First-principles data

hexagonal FePd3 (P6_3/mmc), neutral iron-on-palladium antisite defect (FePd), 24-site supercell, μ_Fe at the Fe-rich limit by DFT-PBEsol → formation energy E_f 0.21 eV
Si7C5Ge2 (Imm2), neutral Si vacancy (site 3 of 4), 28-atom cell, from the pure elements by DFT (LDA) (remark: doubtful: it includes the strain energy of another functional's geometry) → formation energy E_f 1.25 eV
monoclinic Ga3Al5P5As3 (Cm), neutral phosphorus vacancy (VP) (site 1 of 5), 32 atoms per supercell, pure elements as reference by DFT-HSE06 (remark: doubtful: it includes the strain energy of another functional's geometry) → formation energy E_f 3.80 eV
orthorhombic MnAu5Cu2 (Pbam), neutral gold vacancy (VAu) (site 2 of 3), 32 atoms per supercell, pure elements as reference by DFT-PBEsol → formation energy E_f 0.91 eV
triclinic Cd6HgTe7 (P1), neutral cadmium vacancy (VCd) (site 1 of 6), 28 atoms per supercell, pure elements as reference by TM (remark: doubtful: it includes the strain energy of another functional's geometry) → formation energy E_f 2.33 eV
trigonal Sr2NiCu3Si2 (P3m1), neutral silicon-on-copper antisite defect (SiCu) (site 1 of 3), 32 atoms per supercell, pure elements as reference by DFT-r2SCAN → formation energy E_f 0.35 eV
monoclinic In2GaP2As (Pm), neutral indium vacancy (VIn) (site 1 of 4), 24 atoms per supercell, pure elements as reference by MACE-MPA-0 (machine-learned potential) → formation energy E_f 2.87 eV
Ga7AlTe4Se4 (P3m1), neutral Ga vacancy (site 3 of 7), 48-atom cell, from the pure elements by DFT (LDA) (remark: doubtful: it includes the strain energy of another functional's geometry) → formation energy E_f 1.68 eV